Computed values

Crystal & Symmetry & Case & Functional & Remark & Isotropic part of the ²⁹Si hyperfine tensor [MHz] & Anisotropic ²⁹Si hyperfine constant b (A∥ = a + 2b) [MHz] \\
\hline
diamond cubic silicon & - & Ge–Si complex (Ge$_{Si}$–Si$_{i}$), charge -1, spin 1/2, about Cs symmetry, nucleus: Si with 3 Si at 2.29 to 2.47 Å and 1 Ge at 2.50 Å, part of the defect, 2.5 Å from the atom with the most spin & hybrid DFT (HSE06) & probably depends on the cell's size; sensitive to the k-mesh; the isotropic part lacks core polarization & -11.3 & -15.3 \\
4H-SiC & P63mc & B on C's site next to interstitial H, 4H polytype, charge -1, spin 1/2, on the quasi-cubic site of C, about Cs symmetry, nucleus: Si with 1 H at 1.68 Å, 3 C at 1.87 to 1.90 Å and 1 B at 1.98 Å, 1.68 Å from the atom with the most spin & PBEsol on HSE06 geometries & this charge is never the stable one; the isotropic part lacks core polarization & -24.4 & -3.02 \\
α-quartz silica & - & F–H complex (F$_{i}$–H$_{i}$), charge +1, spin 1/2, about C1 symmetry, nucleus: Si with 4 O at 1.60 to 1.63 Å, 3.06 Å from the atom with the most spin & r²SCAN on HSE06 geometries & HSE06, which gave the structure, may spread the hole too far; the isotropic part lacks core polarization & 2.68 & -0.74 \\
beta-silicon nitride & P6$_{3}$/m & Ge at the N position (Ge$_{N}$), charge +2, spin 1/2, on the N site with 3 Si at a mean 1.73 Å, about C1 symmetry, nucleus: Si with 3 N at 1.68 to 1.70 Å and 1 Ge at 2.35 Å, 2.35 Å from the atom with the most spin & hybrid DFT (HSE06) & this charge is never the stable one; the isotropic part lacks core polarization & -58.5 & -17.9 \\